## alpha-beryllium oxide, Si(O) center
r2SCAN meta-GGA results
remark: the spin is unsure; this charge state isn't settled
m_loc(Si), q = +1, PAW-sphere projection: 0.84 μB
m_loc(Si), q = 0, PAW-sphere projection: 0.55 μB
m_loc(Si), q = -1, PAW-sphere projection: 0.27 μB

## rhombohedral germanium telluride, Si(i) center
r2SCAN+rVV10 results
remark: the spin is unsure; a lower state may be missing; this charge state isn't settled
m_loc(Si), q = +1, PAW-sphere projection: 0.06 μB
m_loc(Si), q = -1, PAW-sphere projection: 0.04 μB

## h-boron nitride (P6_3/mmc, No. 194), Si(i) center
r2SCAN+rVV10 results
remark: the spin is unsure; a lower state may be missing
m_loc(Si), q = +1, PAW-sphere projection: 0.24 μB
m_loc(Si), q = 0, PAW-sphere projection: 0.45 μB
m_loc(Si), q = -1, PAW-sphere projection: 0.21 μB
m_loc(Si), q = -3, PAW-sphere projection: 0.20 μB

## 2H-WS2 (P63/mmc), interstitial Si
r2SCAN+rVV10 results
remark: the spin is unsure; a lower state may be missing; this charge state isn't settled
m_loc(Si), q = +1, PAW-sphere projection: 0.11 μB

## monoclinic ordered Sc0.125Al0.875N (Cm, No. 8), Si(i) center, an ordered alloy
r2SCAN meta-GGA results
remark: the spin is unsure; a lower state may be missing; this charge state isn't settled
m_loc(Si), q = -1, PAW-sphere projection: 0.17 μB

## monoclinic ordered Ga0.125Al0.875N (Cm, No. 8), Si(N) center, an ordered alloy, on the 2a site with 3 Al + 1 Ga neighbours at a mean 1.91 Å
r2SCAN meta-GGA results
remark: the spin is unsure; this charge state isn't settled
m_loc(Si), q = +2, PAW-sphere projection: 0.68 μB
m_loc(Si), q = +1, PAW-sphere projection: 0.45 μB

## zinc-blende AlP (F-43m), interstitial Si
r2SCAN meta-GGA results
remark: the spin is unsure; a lower state may be missing; this charge state isn't settled
m_loc(Si), q = +1, PAW-sphere projection: 0.03 μB